Calculations on the band of the bend of CH bonded to two C and O (mixed with the umbrella of CH3 bonded to C; 3 modes per cell) at the reacting site after the step O-SiMe3* + [AlMe2(OiPr)]2 → O-Al2Me3(OiPr)2* + SiMe4 (earlier: SiMe3(NMe2) binds at O-H and loses NMe2 as HNMe2) on hydroxylated α-cristobalite SiO$_2$(101) (single silanols, 4.9 OH/nm²) (lateral cell size 1.6 nm²) with r²SCAN+rVV10 (remark: such values missed their lab check in r2SCAN+rVV10; the product may have lower forms) yield an intensity-weighted average harmonic wavenumber of 1369 1/cm.